Computed values

Sc6PdP2Se3 (space group C2/m) by r2SCAN → number of 3d electrons per scandium atom in filled states 1.9, scandium 3d band centre (filled states only, Fermi level at zero) -2.96 eV, number of 4d electrons per palladium atom in filled states 9.3, palladium 4d band centre (filled states only, Fermi level at zero) -3.70 eV, number of 3p electrons per phosphorus atom in filled states 4.1, phosphorus 3p band centre (filled states only, Fermi level at zero) -3.46 eV
K2ScAlO4 (space group I-4) by r²SCAN shifted to the HSE06 gap → static refractive index n(0) 1.66, electronic dielectric constant 2.75, n at 589 nm 1.68, static electronic birefringence 0.014, birefringence value (Δn) at λ = 589 nm 0.014, Abbe no. 46
WAmBaKO<sub>6</sub> (space group F-43m, #216) by r2SCAN → electron effective mass for density of states calculations 1.5 m0, CB effective density of states at 300 K 4.8e+19 cm⁻³, spacing of the two lowest conduction bands in the spin channel of the CBM 1.06 eV, energy of the opposite-spin conduction band minimum above the CBM 0.68 eV, valence-band hole effective mass 2.2 m0, effective hole mass for density of states calculations 3.0 m0
Zn<sub>15</sub>Ag<sub>2</sub>Zr<sub>2</sub> (space group R-3m, #166) by r2SCAN → Bader volume averaged over Zr sites 16.7 Å^3, Bader volume averaged over Ag sites 18.2 Å^3, Bader volume averaged over Zn sites 14.4 Å^3
CsRbCuAs (space group Ama2) by r²SCAN+rVV10 → principal EFG component V<sub>zz</sub> at the As site 1.82 ×10²¹ V/m², EFG asymmetry parameter η at the As site 0.62, absolute value of the nuclear quadrupole coupling constant of arsenic 13.7 MHz, As NQR frequency ν<sub>NQR</sub> (highest line) 7.27 MHz
C<sub>28</sub>H<sub>26</sub>CuN<sub>4</sub>O<sub>10</sub> (space group P-1, #2) by HSE06 → calculated direct band gap 3.91 eV
Y3PdPtAgIn3 (space group P-6) by r2SCAN → L* 78, colour parameter a* 0.00, CIELAB b* 6, chroma in the CIE L*a*b* colour space 6
MnMg<sub>14</sub>LiO<sub>16</sub> (space group Pmmm, #47) by r²SCAN+U → number of 3d electrons per manganese atom in filled states 5.0, manganese 3d band centre (filled states only, valence band top at zero) -4.45 eV, number of 2p electrons per oxygen atom in filled states 5.5, oxygen 2p band centre (filled states only, valence band top at zero) -3.55 eV
Li2CePrO2Se2 (space group P4mm) by r2SCAN (remark: 4f levels left out) → hull distance 0.0 meV/atom, mass density 5.41 g/cm^3, total magnetic moment without the Pr 4f contribution 0.00 μB per formula unit
Pd<sub>2</sub>Sr<sub>3</sub>Ba<sub>2</sub> (space group C2/m, #12) by r2SCAN → density of states at the Fermi level 0.56 per eV per atom
Ga<sub>2</sub>Rb<sub>2</sub>As<sub>2</sub>O (space group C2/m, #12) by r²SCAN+SOC → valence-band spin splitting 0.00 meV, valence-band spin-splitting coefficient α 0.00 eV Å, conduction-band spin splitting 0.00 meV, conduction-band spin-splitting constant α 0.00 eV Å
In<sub>3</sub>Pt<sub>2</sub>Mg (space group Pmc2<sub>1</sub>, #26) by r2SCAN → reflectance at 450 nm 62 %, reflectance at 550 nm 61 %, reflectance at 633 nm 61 %, reflectance at 650 nm 62 %
LaCa<sub>2</sub>SrS<sub>4</sub> (space group P2/m, #10) by r2SCAN (remark: metallic, and in good metals electrons carry most of the heat) → ratio of bulk modulus to shear modulus 1.57, P-wave velocity V<sub>P</sub> 5.67 km/s, shear-wave speed c<sub>s</sub> 3.33 km/s, average sound speed v<sub>avg</sub> 3.69 km/s, θ<sub>D</sub> 377 K, minimal lattice thermal conductivity (k<sub>min</sub>) 0.81 W/m-K
Fe(H3PO4)2(H2PO4)2 (space group P-1) by r²SCAN+U+rVV10 shifted to the HSE06 gap → static refractive index n(0) 1.58, electronic dielectric constant 2.49, n at 589 nm 1.59, static electronic birefringence 0.061, birefringence value (Δn) at λ = 589 nm 0.062, Abbe no. 77
Sn<sub>2</sub>Ni<sub>2</sub>Hf (space group P4/nmm, #129) by r2SCAN → resistivity–mean free path product along the worst axis 27.5 ×10⁻¹⁶ Ω m²
SmPm<sub>2</sub>K<sub>3</sub>Te<sub>6</sub> (space group C2/m, #12) by HSE06 (remark: 4f levels left out) → calculated band gap E<sub>g</sub> 1.86 eV
GaRb<sub>4</sub>Cl<sub>5</sub> (space group I4, #79) by HSE06 → calculated band gap E<sub>g</sub> 4.80 eV
CuTaGe (space group Pnma, #62) by r2SCAN → absolute value of the nuclear quadrupole coupling constant of copper 7.41 MHz, Cu NQR frequency ν<sub>NQR</sub> (highest line) 3.87 MHz, principal EFG component V<sub>zz</sub> at the Ge site 6.58 ×10²¹ V/m², EFG asymmetry parameter η at the Ge site 0.06, absolute value of the nuclear quadrupole coupling constant of germanium 31.2 MHz, Ge NQR frequency ν<sub>NQR</sub> (highest line) 5.20 MHz
Ru<sub>6</sub>NbHf<sub>5</sub> (space group Immm, #71) by r2SCAN → ⟨q<sub>Bader</sub>⟩(Hf) 1.57 e, ⟨q<sub>Bader</sub>⟩(Nb) 1.14 e, ⟨q<sub>Bader</sub>⟩(Ru) -1.50 e
Ba2CoTiO6 (space group C2/m) by r²SCAN+U → calculated slope of the minimum direct gap vs. ln(V/V<sub>0</sub>) 0.48 eV, logarithmic volume derivative of the magnetic moment 0.33, modulus of hydrostatic compression 121 GPa
InPd<sub>8</sub>Ge<sub>2</sub> (space group Immm, #71) by r2SCAN → absolute value of the nuclear quadrupole coupling constant of germanium 22.0 MHz, Ge NQR frequency ν<sub>NQR</sub> (highest line) 3.64 MHz
Sn<sub>2</sub>InBiTe<sub>4</sub> (space group I-4m2, #119) by r²SCAN+rVV10 → principal EFG component V<sub>zz</sub> at the Bi site 13.9 ×10²¹ V/m², EFG asymmetry parameter η at the Bi site 0.00, absolute value of the nuclear quadrupole coupling constant of bismuth 142 MHz, Bi NQR frequency ν<sub>NQR</sub> (highest line) 23.6 MHz, principal EFG component V<sub>zz</sub> at the In site 1.66 ×10²¹ V/m², EFG asymmetry parameter η at the In site 0.00
C<sub>14</sub>H<sub>10</sub>BrN<sub>3</sub> (space group Cc, #9) by r²SCAN+rVV10 shifted to the HSE06 gap → direct optical absorption onset E<sub>onset</sub> at 1 μm⁻¹ 3.00 eV, calculated excess of the optical onset over the energy gap 0.19 eV, direct optical absorption onset E<sub>onset</sub> at 10 μm⁻¹ 3.01 eV, direct optical absorption coefficient α at λ = 589 nm 0.00 per μm, ideal PCE at 0.5 μm absorber thickness (direct transitions only) 3.7 %
LiMn2ZrSe6 (space group P-3m1) by r²SCAN+rVV10 → Bader volume averaged over Li sites 3.6 Å^3, Bader volume averaged over Mn sites 10.8 Å^3, Bader volume averaged over Zr sites 13.0 Å^3, Bader volume averaged over Se sites 29.3 Å^3